PBE+U run on TlNiAlF6 (#163) finished: a = 5.569 Å, lattice parameter c = 8.741 Å
PBE+D3(BJ) run on ReSTe (R3m) finished: a = 3.237 Å, lattice parameter c = 19.67 Å, density = 9.652 g/cm^3, average distance from each atom to its closest neighbor = 2.500 Å